First-principles data

compound, space group, method, result
Sc₅Sb₄S, #87, r2SCAN+rVV10, total magnetic moment per atom 0.00 Bohr magnetons per atom
tetragonal WMgSr₂O₆, -, r2SCAN, E_f -3.02 eV atom⁻¹